DFT results

HSE06 hybrid DFT gives PtSrO3 (Cmcm) a magnetic moment per atom of 0.00 Bohr magnetons per atom.
r2SCAN meta-GGA gives MoTi7N8 (Fm-3m) a magnetic moment per atom of 0.00 Bohr magnetons per atom.